First-principles data

We ran DFT-PBEsol on orthorhombic LiLa2O3H (Immm) ([100]–[010] shear strain: +1.5%) and found that its directional harmonic mean hole mass ⟨1/m_h*⟩⁻¹ is 0.903 mₑ, its energy relative to the unstrained structure is 0.546 meV/atom and its shear stress τ is 0.976 GPa. When tetragonal dimagnesium silicate (Mg2SiO4) (I-42d) is calculated with DFT-PBEsol (remark: doubtful), the directional harmonic mean hole mass ⟨1/m_h*⟩⁻¹ is 3.185 mₑ. We ran DFT (r2SCAN) on trigonal BAl2N2As (P3m1) and found that its directional harmonic mean hole mass ⟨1/m_h*⟩⁻¹ is 0.313 mₑ, its shear modulus (VRH average) is 121.0 GPa, its Hill-averaged Young's modulus is 294.8 GPa, its elastic stiffness constant C11 is 377.7 GPa and its elastic stiffness constant C12 is 94.40 GPa. We ran AM05+U on cubic Ba2CeSnO6 (Fm-3m) (remark: doubtful) and found that its directional harmonic mean hole mass ⟨1/m_h*⟩⁻¹ is 1.580 mₑ. We ran rVV10 on triclinic C10H10Cl2CdN6O2 (P-1) (remark: doubtful: the cell isn't fully relaxed) and found that its directional harmonic mean hole mass ⟨1/m_h*⟩⁻¹ is 2.682 mₑ. We ran WC on hexagonal K2NbVS4 (P-6m2) (remark: doubtful: the gap is so narrow that the bands may be inverted) and found that its directional harmonic mean hole mass ⟨1/m_h*⟩⁻¹ is 0.664 mₑ. When CuBS2 (P21) (+1.5% uniaxial strain along [001]) is calculated with DFT (LDA), the directional harmonic mean hole mass ⟨1/m_h*⟩⁻¹ is 1.675 mₑ. We ran DFT (LDA) on rhombohedral CBrAs (R3m) (biaxial ε_∥ = -0.5%, (0001) plane) and found that its directional harmonic mean hole mass ⟨1/m_h*⟩⁻¹ is 0.685 mₑ, its energy relative to the unstrained structure is 0.238 meV/atom and its mean in-plane stress (negative in compression) is -0.134 GPa. We ran DFT (r2SCAN) on BaPbAg2Te2F2 (P4mm) (remark: doubtful) and found that its directional harmonic mean hole mass ⟨1/m_h*⟩⁻¹ is 1.741 mₑ. When cubic silicon(IV) chloride (SiCl4) (I-43m) (pressure: 1.5 GPa) is calculated with r2SCAN+D4, the directional harmonic mean hole mass ⟨1/m_h*⟩⁻¹ is 1.593 mₑ. We ran SOGGA11 on trigonal Pb2Zn4SSe5 (P3m1) and found that its directional harmonic mean hole mass ⟨1/m_h*⟩⁻¹ is 1.804 mₑ. When tetragonal K2CdTiO4 (I-4) is calculated with AM05+U (remark: doubtful), the directional harmonic mean hole mass ⟨1/m_h*⟩⁻¹ is 5.979 mₑ. We ran DFT (r2SCAN) on tetragonal CaZrPb2O6 (P4mm) (remark: doubtful) and found that its directional harmonic mean hole mass ⟨1/m_h*⟩⁻¹ is 1.459 mₑ. When triclinic C8H9NOTe (P-1) (pressure: 1.5 GPa) is calculated with HSE06+D3(BJ) (remark: doubtful), the directional harmonic mean hole mass ⟨1/m_h*⟩⁻¹ is 2.633 mₑ. When monoclinic silicon(IV) bromide (SiBr4) (C2/c) (pressure: 8 GPa) is calculated with mBEEF (remark: doubtful), the directional harmonic mean hole mass ⟨1/m_h*⟩⁻¹ is 1.344 mₑ. We ran r2SCAN+rVV10 on Ag2SiSe2S (Cmc21) and found that its directional harmonic mean hole mass ⟨1/m_h*⟩⁻¹ is 0.909 mₑ.